TaMoN2 in P-3m1, (11-20) surface, 5.7 Å film by DFT (r2SCAN) -> work function 3.68 eV
MnCu4In (10-10) surface in #186, 4.2 Å slab by HSE12 -> net moment 0.77 μB/atom
MgNiN (110) surface in #123, 13.2 Å slab by DFT-PBEsol -> surface energy 0.86 J/m2
Zr5S2 (001) surface in #15, 15.9 Å slab by DFT (r2SCAN) -> density of states within about 0.2 eV of the Fermi level 0.738 states/eV per atom